Simulation summary

formula & case & theory & remark & result \\
\hline
amorphous multicomponent oxide with In, Ga and Zn cations in a mole ratio of 3:2:1 & In atom (with a share of the trapped electrons; neighbours O at 2.06, 2.20, 2.25, 2.26 and 2.42 Å; nearest metal In at 2.93 Å; 3.33 Å from the defect) at an O vacancy holding one H (charge -1; as H on metal; the missing O was bonded to 2 In and 1 Ga; nearest metals Ga at 1.9 Å, In at 2.3 Å, In at 2.3 Å, In at 3.3 Å and In at 3.5 Å) & r2SCAN ΔSCF & not checked against measurements; a learned potential made the glass; it may ionize in a larger cell; metals trap two of the electrons, and in HSE06 such forms are almost never as stable as charge +1; without the cell's charged background, about 0.2 eV higher per unit of positive charge & core-level In 3d binding-energy shift (relative to its element's mean in the defect-free film) -0.29 eV \\
amorphous In-Ga oxide (In:Ga = 3:1) & In atom (neighbours O at 2.12, 2.15, 2.21, 2.34, 2.48 and 2.61 Å; H at 1.87 Å; nearest metal In at 3.28 Å; 1.87 Å from the defect) at an O vacancy holding two H (charge 0; as two H on metals; the missing O was bonded to 3 In and 1 Ga; nearest metals In at 2.1 Å, Ga at 2.2 Å, In at 2.3 Å, In at 2.4 Å and In at 3.3 Å) & LAK ΔSCF on r2SCAN geometries & not checked against measurements; a learned potential made the glass & core-level In 3d binding-energy shift (relative to its element's mean in the defect-free film) 0.01 eV \\
zinc-blende InP & complex formed by a Cd dopant on an In site and a Se dopant on a P site (CdIn–SeP), charge 0, atom: In with 3 P at 2.54 Å and 1 Se at 2.68 Å, 2.7 Å from the defect & r2SCAN ΔSCF & such values missed their lab check, which had only other elements; one k-point can split like atoms by about 0.3 eV & core-level In 3d binding-energy shift (relative to the perfect crystal) 0.28 eV; initial-state part of the In 3d shift (relative to the perfect crystal) 0.24 eV; final-state (screening) part of the In 3d shift (relative to the perfect crystal) 0.04 eV \\
In-Zn-O in the amorphous phase (In:Zn at. ratio 5:1) & In atom (neighbours O at 2.04, 2.10, 2.12, 2.13 and 2.15 Å; nearest metal In at 3.19 Å; 2.6 Å from the defect) at interstitial H (charge +1; as a hydroxyl; nearest metals In at 2.6 Å, In at 2.8 Å, In at 2.9 Å, In at 2.9 Å and In at 3.1 Å) & r2SCAN ΔSCF & not checked against measurements; a learned potential made the glass; without the cell's charged background, about 0.2 eV higher per unit of positive charge & core-level In 3d binding-energy shift (relative to its element's mean in the defect-free film) 0.01 eV \\
CuAu-type In$_{0.5}$Ga$_{0.5}$As & complex formed by a Te dopant on an As site and a vacant As site (TeAs–VAs), In and Ga in alternate (001) planes (the real alloy is mostly random), charge 0, atom: In with 1 Ga at 2.71 Å, 2 As at 2.80 to 2.82 Å, 1 In at 2.94 Å and 1 Te at 3.43 Å, part of the defect & PBEsol ΔSCF on r2SCAN geometries & such values missed their lab check, which had only other elements; one k-point can split like atoms by about 0.3 eV & core-level In 3d binding-energy shift (relative to the perfect crystal) -0.18 eV \\
amorphous In-Ga-Zn oxide (In:Ga:Zn = 4:1:1) & In atom (neighbours O at 2.12, 2.14, 2.15, 2.17 and 2.24 Å; H at 2.07 Å; nearest metal In at 3.18 Å; 2.07 Å from the defect) at an O vacancy holding two H (charge +2; as one H on metal and a hydroxyl; the missing O was bonded to 3 In; nearest metals In at 2.1 Å, In at 2.1 Å, In at 2.2 Å, In at 3.0 Å and In at 3.5 Å) & LAK ΔSCF on r2SCAN geometries & not checked against measurements; a learned potential made the glass; the structure isn't a minimum in HSE06; without the cell's charged background, about 0.2 eV higher per unit of positive charge & core-level In 3d binding-energy shift (relative to its element's mean in the defect-free film) 0.24 eV \\
amorphous multicomponent oxide with In, Ga and Zn cations in a mole ratio of 1:2:1 & In atom (with a share of the trapped electrons; neighbours O at 2.19 and 2.26 Å; nearest metal Zn at 2.93 Å; 2.32 Å from the defect) at an O vacancy holding one H (charge -1; as H on metal; the missing O was bonded to 1 In and 2 Zn; nearest metals Zn at 1.7 Å, Zn at 1.9 Å, In at 2.3 Å, Ga at 3.3 Å and Ga at 3.7 Å) & LAK ΔSCF on r2SCAN geometries & not checked against measurements; a learned potential made the glass; metals trap two of the electrons, and in HSE06 such forms are almost never as stable as charge +1; without the cell's charged background, about 0.2 eV higher per unit of positive charge & core-level In 3d binding-energy shift (relative to its element's mean in the defect-free film) 0.03 eV \\
amorphous InGaZnO4 of low density (4.75 g/cm³) & In atom (with a share of the trapped electrons; neighbours O at 2.11, 2.15, 2.15 and 2.17 Å; nearest metal Ga at 3.03 Å; 2.01 Å from the defect) at an O vacancy (charge 0; the missing O was bonded to 2 In and 1 Ga; nearest metals Ga at 1.4 Å, In at 2.0 Å, In at 2.0 Å, Ga at 3.1 Å and Zn at 3.1 Å) & HSE06 ΔSCF on r2SCAN geometries & not checked against measurements; a learned potential made the glass & core-level In 3d binding-energy shift (relative to its element's mean in the defect-free film) -0.70 eV \\
amorphous multicomponent oxide with In, Ga and Zn cations in a mole ratio of 3:1:1 & In atom (with a share of the trapped electrons; neighbours O at 2.10, 2.13, 2.21 and 2.22 Å; nearest metal Zn at 3.00 Å; 1.62 Å from the defect) at an O vacancy (charge 0; the missing O was bonded to 2 In and 2 Zn; nearest metals In at 1.6 Å, In at 1.8 Å, Zn at 2.3 Å, Zn at 2.5 Å and Zn at 3.2 Å) & LAK ΔSCF on r2SCAN geometries & not checked against measurements; a learned potential made the glass; includes a lasting rearrangement of the glass & core-level In 3d binding-energy shift (relative to its element's mean in the defect-free film) -0.47 eV \\
amorphous In-Zn oxide (In:Zn = 2:1) & In atom (neighbours O at 2.06, 2.07, 2.13, 2.17 and 2.30 Å; nearest metal In at 3.19 Å; 2.55 Å from the defect) at interstitial H (charge +1; as a hydroxyl; nearest metals In at 2.6 Å, In at 2.6 Å, In at 2.9 Å, In at 3.4 Å and In at 3.5 Å) & r2SCAN ΔSCF & not checked against measurements; a learned potential made the glass; without the cell's charged background, about 0.2 eV higher per unit of positive charge & core-level In 3d binding-energy shift (relative to its element's mean in the defect-free film) -0.15 eV \\
amorphous multicomponent oxide with In, Ga and Zn cations in a mole ratio of 10:1:1 & In atom (neighbours O at 2.12, 2.13, 2.19, 2.28 and 2.35 Å; H at 1.90 Å; nearest metal In at 3.30 Å; 1.9 Å from the defect) at an O vacancy with one H 2.1 Å away (charge -1; as H on metal; the missing O was bonded to 3 In and 1 Zn; the metals nearest to the vacant site are In at 1.6 Å, In at 1.8 Å, Zn at 2.4 Å, In at 2.8 Å and In at 3.5 Å) & LAK ΔSCF on r2SCAN geometries & not checked against measurements; a learned potential made the glass; it may ionize in a larger cell; metals trap two of the electrons, and in HSE06 such forms are almost never as stable as charge +1; without the cell's charged background, about 0.2 eV higher per unit of positive charge & core-level In 3d binding-energy shift (relative to its element's mean in the defect-free film) -0.40 eV \\
amorphous multicomponent oxide with In, Ga and Zn cations in a mole ratio of 5:1:6 & In atom (with a share of the trapped electrons; neighbours O at 2.10, 2.10 and 2.19 Å; nearest metal In at 3.02 Å; 1.81 Å from the defect) at an O vacancy (charge 0; the missing O was bonded to 2 In and 2 Zn; nearest metals In at 1.8 Å, In at 1.9 Å, Zn at 2.0 Å, Zn at 2.6 Å and Ga at 3.7 Å) & HSE06 ΔSCF on r2SCAN geometries & not checked against measurements; a learned potential made the glass & core-level In 3d binding-energy shift (relative to its element's mean in the defect-free film) -0.80 eV \\